TiTcO4 [I41md] by hybrid DFT (HSE06) => net magnetic moment μ 0.00 μB/atom